gaseous MoCp2(OH), name: bis(cyclopentadienyl)(hydroxo)molybdenum | ωB97M-V//ωB97X-D3(BJ) (remark: not checked against measurements) | vertical IP: 5.74 eV | adiabatic ionization potential: 5.62 eV | electron affinity (adiabatic): 0.67 eV | E(neutral) − E(anion) at the anion's equilibrium geometry: 0.97 eV